First-principles data

formula  space group  case  method  remark  result
Al2 O7 Si2  C2/m, no. 12  -  DFT-HSE06  -  atomic volume 9.7 Å^3/atom
HfTaC  Pnma  -  DFT-r2SCAN  -  intermediate-to-maximum principal plasma frequency ratio 0.61; α_sol (flat surface) 49 %; visible light transmission (VLT) at 200 nm film thickness 0.00 %; LSPR quality factor −ε′/ε″ (λ = 555 nm) 0.00; 555 nm reflectivity 48 %; reflectance difference between polarizations at 555 nm 4 points
Ge1 Li2 Te4 Tl2  Fmm2, no. 42  -  r2SCAN's bands fitted to HSE06's (with spin-orbit coupling)  -  energy gap Eg of the band structure used, at the HSE06+SOC level 0.80 eV
Ti3PtC  R-3c  -  DFT-r2SCAN  -  total magnetic moment per atom 0.00 μ_B/atom
manganese cobalt boride MnCo3B4  Pm, no. 6  -  r2SCAN, at 300 K with vibrations  -  equilibrium volume at 300 K (r2SCAN + phonons) 7.93 Å^3/atom
Pa-Co-Al compound Pa2Co2Al  P4/mbm, no. 127  -  r2SCAN, intrinsic part, bands filled at 300 K  -  σSH (r2SCAN, spin ∥ spin current) 65 ħ/e S/cm; intrinsic spin Hall conductivity calculated with r²SCAN 398 ħ/e S/cm
tetragonal AgInS2  -  temperature: 600, bands: hse06, carriers: electrons, doping: 19  perturbation theory (r2SCAN)  -  ε∞ (AMSET input) 6.6
yttrium selenide Y5Se7  C2/m, no. 12  -  DFT-PBEsol  -  ρ_calc 5.51 g cm⁻³; ΔE vs. competing phases 19 meV per atom; DOS at the Fermi level 0.17 per eV per atom
strontium iron titanium oxide Sr3FeTiO7  Aea2, no. 41  -  r2SCAN+U  the magnetic order is undecided  total magnetic moment per atom 0.33 μ_B/atom
iron nickel arsenide FeNiAs  Pm, no. 6  -  DFT-r2SCAN  -  energy gain of noncollinear order over the lowest collinear state 0.0 meV per magnetic atom; energy lowering due to spin noncollinearity with the structure frozen 0.0 meV per magnetic atom; energy gain of noncoplanar order over the lowest coplanar or collinear state 0.0 meV per magnetic atom; energy gain of the lowest magnetic state found (collinear or noncollinear) over the trial's own order 0.0 meV per magnetic atom; net magnetization per magnetic atom after relaxation of the spin directions 0.00 Bohr magnetons; magnetisation with non-collinear order allowed 0.00 T
magnesium indium tantalum oxide Mg2InTaO6  R3, no. 146  -  MPB, on r2SCAN+rVV10 with the gap of HSE06  -  smallest distance between the centers of two waveguides for 450 nm light 845 nm
calcium mercury oxide CaHgO2  R-3m, no. 166  -  TASK  -  calculated min. direct gap minus Eg (TASK mGGA) 0.72 eV
As2 Sc3 Te1  I4/mmm, no. 139  -  the Boltzmann equation for a metal (r2SCAN, scaled by Ziman's formula, with PBEsol's spin-orbit correction)  -  Ziman resistivity ρe-ph at T = 77 K 2.79 μΩ cm
antiperovskite La3AlN  Pm-3m  -  phonons alone in r2SCAN, at 300 K  -  electron mean free path λ (300 K) 6.0 nm; resistivity due to electron-phonon scattering at 300 K 39.58 μΩ cm
Cl3 O1 Tb2  C2/m, no. 12  -  r2SCAN+rVV10  -  atomic volume 21.8 Å^3/atom
VTe2  P-3m1  -  DFT-r2SCAN  -  average 400–700 nm optical absorption per particle volume for a small spherical nanoparticle in water 16.1 μm² per μm³
LaSbS3  P21/c  -  r2SCAN+rVV10  -  total magnetic moment per atom 0.00 μ_B/atom
ordered Cd0.5Zn0.5S  P-4m2, no. 115  -  DFT-r2SCAN  -  ΔEf -0.88 eV/atom
NbTe5  Cmcm  -  r2SCAN, with independent particles  -  imaginary refractive index k of the film at 365 nm 2.38; refractive index n of the film at 365 nm 2.58
orthorhombic LaTiO3  Pnma  (121) surface  r2SCAN+rVV10  -  specific surface energy 1.44 J/m^2
strontium iridium germanide SrIr4Ge2  P4_2/mnm, no. 136  -  r2SCAN, harmonic  -  RMS displacement of Ge along one axis at 298 K (r2SCAN) 0.0656 Å
manganese rhenium fluoride MnReF6  R-3, no. 148  -  r2SCAN+U  -  atomic volume 14.2 Å^3/atom
silver palladium oxide Ag2PdO2  Immm, no. 71  -  DFT-r2SCAN  -  total magnetic moment per atom 0.00 μ_B/atom
Ti-Au-In compound Ti6AuIn  Pm-3, no. 200  (312)-oriented surface  DFT-PBEsol  -  work function 3.71 eV